DFT results

Within transition-state theory on rev-vdW-DF2//r2SCAN+rVV10, MoF6 adsorbed on bare (111) face of copper (10 Pa gas pressure, 0.88 nm² cell) (remark: this method missed its lab check on desorption) is found to have a base-10 logarithm of the equilibrium fractional coverage of the intact adsorbate at 250 °C, without reactions of -4.2.
(cyclopentadienyl)tris(dimethylamido)hafnium adsorbed on bare (110) face of molybdenum (10 Pa gas pressure, 1.12 nm² cell) was studied in transition-state theory on rev-vdW-DF2//r2SCAN+rVV10 (remark: this method missed its lab check on desorption), where its base-10 logarithm of the equilibrium fractional coverage of the intact adsorbate at 250 °C, without reactions equals 0.0.
Within transition-state theory on r2SCAN+rVV10, RuO4 adsorbed on model native oxide of W: a-WO3, 4.1 OH nm⁻² (10 Pa gas pressure, 1.46 nm² cell) (remark: not checked against measurements; one patch of a glass that a learned potential made) is found to have a base-10 logarithm of the equilibrium fractional coverage of the intact adsorbate at 250 °C, without reactions of -5.9.
MoO2Br2 adsorbed on a full inhibitor layer of acetic acid (bound by AcOH + OH* → C2H3O2* + H2O; 3.4 per nm²), less one molecule per cell, on non-crystalline SiO2 with 4.1 surface OH groups per square nanometer (10 Pa gas pressure, 1.45 nm² cell) was studied in transition-state theory on optB88-vdW//r2SCAN+rVV10 (remark: not checked against measurements; one patch of a glass that a learned potential made; the slab has a lower form; with estimated vibrations), where its base-10 logarithm of the equilibrium fractional coverage of the intact adsorbate at 400 °C, without reactions equals -7.3.
Within transition-state theory on r2SCAN+rVV10, methoxo(methyl)bis(methylcyclopentadienyl)hafnium adsorbed on a full inhibitor layer of 3-hexyne (bound by hexyne → C6H9* + ½ H2; 3.4 per nm²) on bare (110) face of tungsten (10 Pa gas pressure, 1.48 nm² cell) (remark: not checked against measurements; with estimated vibrations) is found to have a base-10 logarithm of the equilibrium fractional coverage of the intact adsorbate at 250 °C, without reactions of -8.6.
Within transition-state theory on optB88-vdW//r2SCAN+rVV10, bis(ethylcyclopentadienyl)ruthenium adsorbed on a full inhibitor layer of acetic acid (bound by AcOH + OH* → C2H3O2* + H2O; 4.1 per nm²) on non-crystalline TiO2 with 4.1 surface OH groups per square nanometer (10 Pa gas pressure, 1.46 nm² cell) (remark: not checked against measurements; one patch of a glass that a learned potential made; with estimated vibrations) is found to have a base-10 logarithm of the equilibrium fractional coverage of the intact adsorbate at 250 °C, without reactions of -3.0.
HfI4 adsorbed on a full inhibitor layer of acetylacetone (enol) (bound by Hacac + OH* → C5H7O2* + H2O; 3.3 per nm²) on non-crystalline HfO2 with 6.7 surface OH groups per square nanometer (10 Pa gas pressure, 1.19 nm² cell) was studied in transition-state theory on rev-vdW-DF2//r2SCAN+rVV10 (remark: not checked against measurements; one patch of a glass that a learned potential made; the adsorbed precursor has a lower state, perhaps behind a barrier; with estimated vibrations), where its base-10 logarithm of the equilibrium fractional coverage of the intact adsorbate at 250 °C, without reactions equals -10.2.
Within transition-state theory on optB88-vdW//r2SCAN+rVV10, (benzene)(1,3-cyclohexadiene)ruthenium adsorbed on a full inhibitor layer of bis(dimethylamino)dimethylsilane (bound by SiMe2(NMe2)2 → SiC6H17N2* + ½ H2; 1.9 per nm²), less one molecule per cell, on bare (0001) face of ruthenium (10 Pa gas pressure, 1.57 nm² cell) (remark: not checked against measurements; with estimated vibrations) is found to have a base-10 logarithm of the equilibrium fractional coverage of the intact adsorbate at 250 °C, without reactions of 0.0.
Within transition-state theory on optB88-vdW//r2SCAN+rVV10, MoO2Cl2 adsorbed on a full inhibitor layer of ethanethiol (bound by EtSH + OH* → C2H5S* + H2O; 4.5 per nm²) on amorphous Al2O3 with 7.2 OH per nm² (1.11 nm² cell, gas at 10 Pa) (remark: not checked against measurements; one patch of a glass that a learned potential made; the slab has a lower form; with estimated vibrations) is found to have a base-10 logarithm of the equilibrium fractional coverage of the intact adsorbate at 400 °C, without reactions of -7.7.
Within transition-state theory on rev-vdW-DF2//r2SCAN+rVV10, MoCl5 adsorbed on a full inhibitor layer of aniline (bound by aniline + OH* → C6H6N* + H2O; 2.3 per nm²), less one molecule per cell, on hydroxylated monoclinic ZrO2(-111) with 4.5 bridging OH nm⁻² (10 Pa gas pressure, 1.33 nm² cell) (remark: not checked against measurements; with estimated vibrations) is found to have a base-10 logarithm of the equilibrium fractional coverage of the intact adsorbate at 400 °C, without reactions of -0.1.
Within transition-state theory on HSE06-D3(BJ)//r2SCAN+rVV10, MoCl5 adsorbed on a full inhibitor layer of aniline (bound by aniline + OH* → C6H6N* + H2O; 2.7 per nm²) on amorphous MoO3 with 4.1 OH per nm² (a model of molybdenum's native oxide) (1.46 nm² cell, gas at 10 Pa) (remark: not checked against measurements; one patch of a glass that a learned potential made; with estimated vibrations) is found to have a base-10 logarithm of the equilibrium fractional coverage of the intact adsorbate at 400 °C, without reactions of -5.0.
Bis(ethylcyclopentadienyl)ruthenium adsorbed on clean TiN (100) facet (10 Pa gas pressure, 1.16 nm² cell) was studied in transition-state theory on r2SCAN+rVV10 (remark: not checked against measurements; its electronic state is in doubt), where its base-10 logarithm of the equilibrium fractional coverage of the intact adsorbate at 250 °C, without reactions equals -4.1.
Tetrakis(tert-butoxo)hafnium adsorbed on a full inhibitor layer of acetic acid (bound by AcOH + NH2* → C2H3O2* + NH3; 4.3 per nm²) on amorphous Si3N4 film surface with NH2 and NH site densities of 4.3 and 4.3 nm⁻², respectively (10 Pa gas pressure, 1.16 nm² cell) was studied in transition-state theory on r2SCAN+rVV10 (remark: not checked against measurements; crowded by its periodic images; one patch of a glass that a learned potential made; the slab has a lower form; with estimated vibrations), where its base-10 logarithm of the equilibrium fractional coverage of the intact adsorbate at 250 °C, without reactions equals -8.6.
MoCl5 adsorbed on a full inhibitor layer of acetic acid (bound by AcOH + OH* → C2H3O2* + H2O; 3.8 per nm²) on Ru(0001) surface covered by disordered RuO2 with 3.8 OH/nm² (Ru native-oxide model) (10 Pa gas pressure, 1.57 nm² cell) was studied in transition-state theory on rev-vdW-DF2//r2SCAN+rVV10 (remark: not checked against measurements; its electronic state is in doubt; one patch of a glass that a learned potential made; with estimated vibrations), where its base-10 logarithm of the equilibrium fractional coverage of the intact adsorbate at 400 °C, without reactions equals -7.1.
HfCl4 adsorbed on a full inhibitor layer of butylphosphonic acid (bound by BuPO3H2 → PC4H10O3* + H*; 3.8 per nm²), less one molecule per cell, on clean (001) surface of C54-type TiSi2 (10 Pa gas pressure, 1.57 nm² cell) was studied in transition-state theory on optB88-vdW//r2SCAN+rVV10 (remark: not checked against measurements; the slab has a lower form; with estimated vibrations), where its base-10 logarithm of the equilibrium fractional coverage of the intact adsorbate at 250 °C, without reactions equals 0.0.
Tetrakis(dimethylamido)hafnium adsorbed on a full inhibitor layer of (dimethylamino)trimethylsilane (bound by SiMe3(NMe2) + H* → SiC3H9* + C2H7N; 3.9 per nm²) on non-crystalline Ta2O5 with 4.7 surface OH groups per square nanometer (10 Pa gas pressure, 1.27 nm² cell) was studied in transition-state theory on rev-vdW-DF2//r2SCAN+rVV10 (remark: not checked against measurements; one patch of a glass that a learned potential made; the slab has a lower form; with estimated vibrations), where its base-10 logarithm of the equilibrium fractional coverage of the intact adsorbate at 250 °C, without reactions equals -10.2.
Tetrakis(dimethylamido)hafnium adsorbed on a full inhibitor layer of aniline (bound by aniline + OH* → C6H6N* + H2O; 3.6 per nm²) on native oxide of Co metal (wurtzite CoO(0001) model, 5.7 bridging OH groups per nm²) (10 Pa gas pressure, 1.40 nm² cell) was studied in transition-state theory on rev-vdW-DF2//r2SCAN+rVV10 (remark: not checked against measurements; this method nearly closes the oxide's gap; with estimated vibrations), where its base-10 logarithm of the equilibrium fractional coverage of the intact adsorbate at 250 °C, without reactions equals -9.8.
HfCl4 adsorbed on a full inhibitor layer of bis(dimethylamino)dimethylsilane (bound by SiMe2(NMe2)2 → SiC6H17N2* + ½ H2; 0.7 per nm²) on bare (0001) face of cobalt (10 Pa gas pressure, 1.47 nm² cell) was studied in transition-state theory on rev-vdW-DF2//r2SCAN+rVV10 (remark: not checked against measurements; with estimated vibrations), where its base-10 logarithm of the equilibrium fractional coverage of the intact adsorbate at 250 °C, without reactions equals 0.0.
Within transition-state theory on r2SCAN+rVV10, MoOF4 adsorbed on bare (111) face of platinum (10 Pa gas pressure, 1.07 nm² cell) (remark: its electronic state is in doubt) is found to have a base-10 logarithm of the equilibrium fractional coverage of the intact adsorbate at 250 °C, without reactions of -6.3.
Within transition-state theory on HSE06-D3(BJ)//r2SCAN+rVV10, acetylacetone (enol) adsorbed on Si(100)-(2×1) with H-Si-Si-H surface dimers (one H per dimer atom) (10 Pa gas pressure, 1.18 nm² cell) (remark: not checked against measurements) is found to have a base-10 logarithm of the equilibrium fractional coverage of the intact adsorbate at 250 °C, without reactions of -9.5.